We ran hybrid DFT (HSE06) on cubic V6PtIn in Pm-3 and found that its calculated electronic band gap is 0.00 eV.

We ran GAM on tetragonal Be2CuScTe4 in I-42m and found that its calculated electronic band gap is 1.10 eV.